First-principles data

AlN (aluminium nitride), zirconium–carbon defect pair (Zr_{Al}–C_{N}), charge -1, spin 1/2, about Cs symmetry, nucleus: Al with 1 C at 1.91 Å and 3 N at 1.91 to 1.93 Å, 3.29 Å from the atom with the most spin
functional: PBEsol on HSE06 geometries
remark: rough, as it's sensitive to the k-mesh; the isotropic part lacks core polarization
²⁷Al Fermi contact coupling A_iso: 16.8 MHz
b(²⁷Al) = (A∥ − A_iso)/2: 1.82 MHz

sapphire (aluminium oxide), zirconium–gallium defect pair (Zr_{Al}–Ga_{Al}), charge 0, spin 1/2, about C1 symmetry, nucleus: Al with 6 O at 1.80 to 2.00 Å, 3.25 Å from the atom with the most spin
functional: hybrid DFT (HSE06)
remark: this charge is never the stable one; the isotropic part lacks core polarization
²⁷Al Fermi contact coupling A_iso: 14.9 MHz
b(²⁷Al) = (A∥ − A_iso)/2: 0.80 MHz